First-principles data

crystal, case, method, remark, result
Rh_5 cluster adsorbed on Cu(100), "minimum-energy configuration found, non-reacted with the surface", RPBE, "the same calculation in r2SCAN+rVV10 missed its lab check; a larger cell may hold a lower, longer shape", energy to remove one atom from the cluster as an isolated adatom 0.57 eV
gas-phase reaction MoCl5 + SiH(OSiH3)3 → Mo(Si(OSiH3)3)Cl4 + HCl, second reactant: a molecular model of a hydride; surface modeled: silica, r2SCAN-D4//ωB97X-D3(BJ), "not checked against measurements; the new group bends back onto the metal, which a surface may not allow", H(products) − H(reactants) at 298 K 44.8 kJ/mol